crystal; case; method; remark; segregation energy from substitutional solution in bulk molybdenum (negative when the solute is bound) [eV]
Pt at the Σ13 (431)[1̄11] symmetric tilt grain boundary in bcc Mo; Mo substitutional site, 2.3 Å off the boundary plane, 1 solute/1.01 nm²; r²SCAN; this method missed its lab check; -0.64